Crystal & Symmetry & Case & Method & Distance from Hf to its nearest atom (at the core) [Å] & Löwdin charge of Hf (at the core) [e] & Distance of its best site from the core's centre [Å] & Excess Voronoi volume of its best site in the clean core [%] \\
\hline
Ir (iridium) & Fm-3m & hafnium replacing iridium at the pure edge (1/2)⟨110⟩ dislocation, Burgers vector b = 1/2⟨110⟩, ξ = ⟨112⟩, glide on (111), linear defect density of 1 per 9.4 Å & DFT (PBEsol) & 2.66 & -0.01 & 3.4 & 8.3 \\